Compound & System & Method & Remark & log_10 k(300 °C) for barrier crossing by the adsorbed reactant (k in s⁻¹) & log_10 k(400 °C) for barrier crossing by the adsorbed reactant (k in s⁻¹) \\
\hline
hydroxylated α-cristobalite SiO2(101) (single silanols, 4.9 OH/nm²) & reaction O-AlEt2* + N2O → O-AlEt(OEt)* + N2 (oxidant's insertion; following O-H* + AlEt3 → O-AlEt2* + C2H6; the grafted Al is bonded to one O and one OH of the surface), simulation box cross-sectional area: 1.63 nm2 & transition-state theory on HSE06-D3(BJ)//r2SCAN+rVV10 & not checked against measurements & -3.4 & -1.1 \\